Computed values

formula  symmetry  case  experimental value  method  result
Hg₂AlSBr₂  P1̄, #2  -  -  the Bethe-Salpeter equation (on r2SCAN's bands)  BSE-calculated electron–hole binding energy of the lowest-lying spin-singlet exciton 0.315 eV; energy offset ΔE of the lowest optically bright exciton from the lowest singlet state 0.000 meV; energy difference ΔE between the first non-dark singlet state and the lowest singlet state 0.000 meV; exciton singlet–triplet splitting 486.1 meV
SbSiTe₃  R3̄, #148  -  -  r2SCAN+D4  D_calc 5.40 g/cm3; energy relative to competing phases -34 meV atom⁻¹
Tl3VO4  Imm2  -  -  r2SCAN+rVV10  D_calc 8.01 g/cm3; energy relative to competing phases -32 meV atom⁻¹; crystal binding energy relative to isolated atoms 4.61 eV atom⁻¹
MgPdAl  P4/nmm, #129  -  -  r2SCAN  magnetic moment per atom 0.00 μB/atom
PdAsP  C2  -  -  r2SCAN  electronic dielectric constant 20.55
Li₅Cu₂Ge₂  P3̄m1, #164  -  -  r2SCAN+rVV10, from the optical spectrum  Drude plasma frequency 4.62 eV
Li6BeO4  P-4m2  -  -  r2SCAN  magnetic moment per atom 0.00 μB/atom
LuScPt₂  Fm3̄m, #225  wavelength: 633, thickness: 10  -  PBEsol  smallest principal plasma frequency ħω_p 6.93 eV; second-highest principal plasma energy divided by the highest 1; R(633 nm) 57 %; plasmonic quality factor −ε1/ε2 at 633 nm 0.61; L* colour parameter 77; CIELAB a* -5
chlorargyrite (AgCl)  -  -  smallest direct gap 5.15 eV (single crystal, direct transition at zone centre), density 5.56 g/cm³ (face centered cubic)  PBE0  theoretical minimum direct band gap 5.14 eV; D_calc 5.42 g/cm3
Cs₆PtPb₈  R3̄, #148  -  -  r2SCAN+rVV10  E_form -0.29 eV atom⁻¹
LiO  C2/m, #12  temperature: 300  -  Boltzmann equation in PET-MAD, on a structure that the potential relaxed and DFT didn't  relative weight of the Wigner coherence term in κ_lat at 300 K (BTE with an ML interatomic potential) 3 %; four-phonon scattering rate normalized to the total rate for heat-carrying phonons at 300 K (BTE with MLP force constants) 18 %; phonon mean free path at which the normalized cumulative κL reaches 0.5 (BTE with an MLFF, T = 300 K) 10.1 nm
LuHO  F-43m  -  -  r2SCAN+rVV10  V/N 11.2 A^3/atom